With r2SCAN meta-GGA, we obtain for hcp Ti (remark: without LO-TO splitting) a highest-frequency Γ mode without LO–TO splitting of 171 cm-1.